Q: What does PBEsol give for Ti8Pt (I4/mmm) (remark: doubtful: the cell is unstable against strain in DFT)?
A: The C11 is -617.3 GPa, the C12 is 899.7 GPa, the C13 is 119.0 GPa, the C33 is 166.5 GPa and the C44 is 50.37 GPa.

Q: What does HSE06 give for NbMnNiAl (F-43m) (fixed NbMnIrAl cell) (remark: doubtful: the run may have ended in a false, metastable or unconverged electronic or spin state)?
A: The C11 is -250.0 GPa and the C12 is -284.6 GPa.

Q: What does PET-OMat-S (machine-learned potential) give for Ti2CoPtSi2 (R3m)?
A: The C11 is 199.9 GPa, the C12 is 103.4 GPa, the C13 is 126.0 GPa, the C33 is 181.9 GPa and the C44 is -44.18 GPa.

Task: estimate the HSEsol result for LaO2 (Fm-3m) (remark: doubtful: the cell is unstable against strain in DFT).
Answer: C11 -93.26 GPa, C12 268.2 GPa and C44 57.07 GPa

Q: What does PET-MAD-S 1.6 (machine-learned potential) give for InB4P5 (R3m)?
A: The C11 is 266.2 GPa, the C12 is 66.21 GPa, the C13 is 12.51 GPa, the C33 is 64.87 GPa and the C44 is -28.82 GPa.

Task: estimate the PET-OMat-S (machine-learned potential) result for MgPbBi2 (P4/mmm).
Answer: C11 39.50 GPa, C12 46.70 GPa, C13 33.82 GPa, C33 63.03 GPa and C44 9.27 GPa

Task: estimate the r2SCAN result for Ga4AlAsN6 (R3) (remark: doubtful: the cell is unstable against strain in DFT).
Answer: C11 225.4 GPa, C12 219.3 GPa, C13 93.57 GPa, C33 312.5 GPa and C44 47.38 GPa

Q: What does PET-OMAD-S (machine-learned potential) give for MgSbAlTe4 (I-4) (remark: doubtful: the cell is unstable against strain in DFT)?
A: The C11 is 40.15 GPa, the C12 is 29.20 GPa, the C13 is 18.99 GPa, the C33 is 29.09 GPa and the C44 is -0.25 GPa.

Task: estimate the r2SCAN result for Y2PdMn3In4 (P-4m2) (remark: doubtful: the cell is unstable against strain in DFT).
Answer: C11 73.40 GPa, C12 69.26 GPa, C13 69.49 GPa, C33 100.0 GPa and C44 -36.42 GPa

Q: What does r2SCAN+D3(BJ) give for ZrMo2S8 (P-3m1) (remark: doubtful: the cell is unstable against strain in DFT)?
A: The C11 is -62.85 GPa, the C12 is 186.3 GPa, the C13 is 16.92 GPa, the C33 is 21.08 GPa and the C44 is -115.1 GPa.

Task: estimate the MACE-MPA-0 (machine-learned potential) result for PdNi8CuSn2 (P3m1).
Answer: C11 255.1 GPa, C12 132.3 GPa, C13 100.5 GPa, C33 259.1 GPa and C44 22.67 GPa

Task: estimate the HSE06 result for NaBrF6 (R-3m) (remark: doubtful: the cell is unstable against strain in DFT).
Answer: C11 -11.40 GPa, C12 52.26 GPa, C13 19.75 GPa, C33 40.76 GPa and C44 1.55 GPa

Q: What does r2SCAN give for NaScO2 (R-3m) (remark: doubtful: the cell is unstable against strain in DFT)?
A: The C11 is 207.4 GPa, the C12 is 56.25 GPa, the C13 is 31.88 GPa, the C33 is 299.9 GPa and the C44 is -31.14 GPa.

Task: estimate the PBEsol result for ordered W0.5Mo0.5N (P-6m2) (fixed NbMoN2 cell) (remark: doubtful: the result may have an error that comes from the set-up or the analysis).
Answer: C11 581.7 GPa, C12 172.2 GPa, C13 227.4 GPa and C33 687.4 GPa

Task: estimate the PET-OMAD-S (machine-learned potential) result for Cd2Al3 (P-3m1).
Answer: C11 64.28 GPa, C12 64.97 GPa, C13 45.38 GPa, C33 75.17 GPa and C44 1.58 GPa

Task: estimate the PET-OMat-S+D3(BJ) (machine-learned potential) result for KHCl2 (R-3m).
Answer: C11 12.88 GPa, C12 11.56 GPa, C13 11.57 GPa, C33 25.51 GPa and C44 -1.79 GPa

Q: What does PET-OMAD-S (machine-learned potential) give for LaCuP (P63/mmc) (fixed LaPdP cell)?
A: The C11 is 121.5 GPa, the C12 is 33.43 GPa, the C13 is 83.45 GPa, the C33 is 71.61 GPa and the C44 is 47.01 GPa.

Q: What does PET-OMat-S (machine-learned potential) give for Sc3As4 (I-43d)?
A: The C11 is 77.34 GPa, the C12 is 91.04 GPa and the C44 is -37.78 GPa.

Task: estimate the MACE-MPA-0 (machine-learned potential) result for ordered RuSi1.5Ge0.5 (Pn-3m).
Answer: C11 128.4 GPa, C12 167.0 GPa and C44 20.93 GPa

Q: What does r2SCAN give for IrSi (Pm-3m) (fixed CoSi cell) (remark: doubtful)?
A: The C11 is 363.6 GPa.

Task: estimate the PET-OMAD-S (machine-learned potential) result for AlYCu2 (Fm-3m) (on the lattice of AlYAg2).
Answer: C11 69.45 GPa, C12 37.00 GPa and C44 -33.40 GPa

Task: estimate the LDA result for TeF6 (Im-3m) (pressure: 6 GPa).
Answer: C11 198.6 GPa, C12 12.84 GPa and C44 -16.05 GPa

Task: estimate the r2SCAN result for ThRhP (F-43m) (remark: doubtful: the cell is unstable against strain in DFT).
Answer: C11 194.2 GPa, C12 108.0 GPa and C44 -9.18 GPa

Q: What does SevenNet-l3i5 (machine-learned potential) give for Zr7Ni6 (R-3m)?
A: The C11 is 174.4 GPa, the C12 is 92.54 GPa, the C13 is 89.23 GPa, the C33 is 197.9 GPa and the C44 is -0.08 GPa.